Calculated properties

Compound, Space group, Method, K0 [GPa]
Sc2ZrTe4, No. 65, PBEsol, 55
Ti4CN3, No. 47, PBEsol, 292
SrZn2Y, No. 225, LDA, 51
Na4BaAs2, No. 166, PET-OMat-S+D3(BJ) (machine-learned potential), 29
Hf3SnO8, No. 215, r2SCAN, 246
CdHgZn5Te7, R3m, Stillinger-Weber (force field), 50
La2Ag2SiGa, No. 156, PET-OMat-S (machine-learned potential), 62
Al5NP3As, R3m, PBEsol, 91